{"compound": "a-Nb0.8Ga0.2O2.3 in contact with silicon", "method": "dielectric-dependent PBE0", "remark": "a learned potential made the glass; this method failed its lab check", "computed gate dielectric bandgap [eV]": 5.597}
{"compound": "a-La0.7Be0.3O1.35 in contact with 4H-SiC", "method": "dielectric-dependent PBE0", "remark": "a learned potential made the glass", "computed gate dielectric bandgap [eV]": 5.672}
{"compound": "amorphous Ga0.9Si0.1O1.55 on GaN", "method": "dielectric-dependent PBE0", "remark": "a learned potential made the glass", "computed gate dielectric bandgap [eV]": 5.164}
{"compound": "a-Al0.6Ti0.4O1.24N0.31 in contact with gallium nitride", "method": "dielectric-dependent PBE0", "remark": "a learned potential made the glass", "computed gate dielectric bandgap [eV]": 4.671}
{"compound": "a-Al0.5Ti0.5O1.5N0.17 in contact with 4H-SiC", "method": "dielectric-dependent PBE0", "remark": "a learned potential made the glass", "computed gate dielectric bandgap [eV]": 4.871}
{"compound": "a-Ga0.8Tm0.2O1.5 in contact with gallium nitride", "method": "dielectric-dependent PBE0", "remark": "a learned potential made the glass; 4f levels left out", "computed gate dielectric bandgap [eV]": 4.902}
{"compound": "amorphous Ge0.7Si0.3O2 on Ge7Sn", "method": "dielectric-dependent PBE0", "remark": "a learned potential made the glass; this method failed its lab check", "computed gate dielectric bandgap [eV]": 7.447}
{"compound": "a-Ti0.8Hf0.2O2 in contact with 4H-SiC", "method": "dielectric-dependent PBE0", "remark": "a learned potential made the glass", "computed gate dielectric bandgap [eV]": 4.806}
{"compound": "amorphous B0.7Y0.3O1.5 on GaN", "method": "dielectric-dependent PBE0", "remark": "a learned potential made the glass", "computed gate dielectric bandgap [eV]": 8.101}
{"compound": "a-Tm0.9Ta0.1O1.6 in contact with gallium nitride", "method": "dielectric-dependent PBE0", "remark": "a learned potential made the glass; 4f levels left out", "computed gate dielectric bandgap [eV]": 5.802}
{"compound": "amorphous Ba0.6Al0.4O0.73N0.31 on GaN", "method": "dielectric-dependent PBE0", "remark": "a learned potential made the glass", "computed gate dielectric bandgap [eV]": 2.968}
{"compound": "a-HfO1.22N0.52 in contact with single-layer tungsten disulfide", "method": "dielectric-dependent PBE0", "remark": "a learned potential made the glass; this method failed its lab check", "computed gate dielectric bandgap [eV]": 4.308}
{"compound": "a-Ti0.8Sr0.2O1.8 in contact with 4H-SiC", "method": "dielectric-dependent PBE0", "remark": "a learned potential made the glass", "computed gate dielectric bandgap [eV]": 4.986}
{"compound": "amorphous B0.9Ti0.1O1.55 on GaAs", "method": "dielectric-dependent PBE0", "remark": "a learned potential made the glass; this method failed its lab check", "computed gate dielectric bandgap [eV]": 8.672}
{"compound": "a-B0.7Si0.3O1.65 in contact with 4H-SiC", "method": "dielectric-dependent PBE0", "remark": "a learned potential made the glass", "computed gate dielectric bandgap [eV]": 10.208}
{"compound": "amorphous Mg0.7P0.3O1.45 on GaN", "method": "dielectric-dependent PBE0", "remark": "a learned potential made the glass", "computed gate dielectric bandgap [eV]": 7.620}
{"compound": "a-Sn0.6Hf0.4O2 in contact with silicon", "method": "dielectric-dependent PBE0", "remark": "a learned potential made the glass; this method failed its lab check", "computed gate dielectric bandgap [eV]": 4.153}
{"compound": "a-Ga0.8Nb0.2O1.7 in contact with gallium nitride", "method": "dielectric-dependent PBE0", "remark": "a learned potential made the glass", "computed gate dielectric bandgap [eV]": 5.407}
{"compound": "a-Ta0.7Ga0.3O2.2 in contact with gallium nitride", "method": "dielectric-dependent PBE0", "remark": "a learned potential made the glass", "computed gate dielectric bandgap [eV]": 6.054}
{"compound": "amorphous Ti0.9Hf0.1O2 on GaN", "method": "dielectric-dependent PBE0", "remark": "a learned potential made the glass", "computed gate dielectric bandgap [eV]": 4.670}
{"compound": "amorphous Al0.9Ga0.1O1.5 on GaN", "method": "dielectric-dependent PBE0", "remark": "a learned potential made the glass", "computed gate dielectric bandgap [eV]": 6.796}
{"compound": "a-Ba0.9Sc0.1O1.05 in contact with 4H-SiC", "method": "dielectric-dependent PBE0", "remark": "a learned potential made the glass", "computed gate dielectric bandgap [eV]": 3.754}
{"compound": "a-Ti0.7B0.3O1.59N0.18 in contact with gallium nitride", "method": "dielectric-dependent PBE0", "remark": "a learned potential made the glass", "computed gate dielectric bandgap [eV]": 4.642}
{"compound": "a-P0.9B0.1O2.4 in contact with 4H-SiC", "method": "dielectric-dependent PBE0", "remark": "a learned potential made the glass", "computed gate dielectric bandgap [eV]": 9.627}
{"compound": "a-Si0.6La0.4O1.8 in contact with silicon", "method": "dielectric-dependent PBE0", "remark": "a learned potential made the glass; this method failed its lab check", "computed gate dielectric bandgap [eV]": 7.354}
{"compound": "a-Ti0.7Ta0.3O2.15 in contact with 4H-SiC", "method": "dielectric-dependent PBE0", "remark": "a learned potential made the glass", "computed gate dielectric bandgap [eV]": 4.877}
{"compound": "a-MgO0.86N0.1 in contact with silicon", "method": "dielectric-dependent PBE0", "remark": "a learned potential made the glass; this method failed its lab check", "computed gate dielectric bandgap [eV]": 4.185}
{"compound": "a-Y0.7Pr0.3O1.5 in contact with single-layer molybdenum disulfide", "method": "dielectric-dependent PBE0", "remark": "a learned potential made the glass; this method failed its lab check; 4f levels left out", "computed gate dielectric bandgap [eV]": 5.446}
{"compound": "a-B0.9Mg0.1O1.45 in contact with gallium nitride", "method": "dielectric-dependent PBE0", "remark": "a learned potential made the glass", "computed gate dielectric bandgap [eV]": 9.547}
{"compound": "a-Zr0.9Sc0.1O1.19N0.51 in contact with gallium nitride", "method": "dielectric-dependent PBE0", "remark": "a learned potential made the glass", "computed gate dielectric bandgap [eV]": 3.876}
{"compound": "a-La0.9Sc0.1O1.5 in contact with silicon", "method": "dielectric-dependent PBE0", "remark": "a learned potential made the glass; this method failed its lab check", "computed gate dielectric bandgap [eV]": 4.991}
{"compound": "amorphous Ga2O3 on 3C-SiC", "method": "dielectric-dependent PBE0", "remark": "a learned potential made the glass; this method failed its lab check", "computed gate dielectric bandgap [eV]": 4.686}